Formula; Space group; Case; Method; Vacancy-induced Δμ_tot [μB]
ZnBe2Te3; Cc; neutral Te vacancy; HSE06; 0.00
cubic Li3VO4 (lithium orthovanadate); P-43m, #215; neutral O vacancy (Vac_O); r2SCAN+rVV10; 0.00
rhombohedral Al10C3N6; R3m, #160; neutral N vacancy (VN); r2SCAN; 0.00
hexagonal InCr2Ti3N4; P63/mmc, #194; neutral In vacancy (VIn); r2SCAN; 0.00
RaSr2Ge2Si2Se; I4cm; neutral Se vacancy; r2SCAN+rVV10; 0.00
triclinic CuZn7Ge8N16; P1, #1; neutral N vacancy (VN); r2SCAN; -1
GaAlO3; R32; neutral O vacancy; r2SCAN; 0.00
Zr3CuS; Cmcm; neutral Cu vacancy; r2SCAN; 0.00
Cd3Zn6Al2S11; P31m; neutral Cd vacancy; r2SCAN+rVV10; 0.00
trigonal LiVSiS3; P-31m, #162; neutral vanadium vacancy (Vac_V); r2SCAN+rVV10; 1.6
TaWGaB2; Pmmn; neutral Ga vacancy; r2SCAN; 0.00
trigonal CsNbTeO6; P312, #149; neutral O vacancy (VO); HSE06; 0.00
tetragonal Be2Ge3As2Te; P-4m2, #115; neutral Ge vacancy (VGe); r2SCAN+rVV10; 0.00
monoclinic Y3SbTe6; C2/m, #12; neutral Sb vacancy (VSb); r2SCAN+rVV10; 0.00
monoclinic Cu2GeO3; Cc, #9; neutral O vacancy (VO); r2SCAN; 0.00
cubic CsBa7Zr8O24; Pm-3m, #221; neutral O vacancy (VO); r2SCAN; 0.00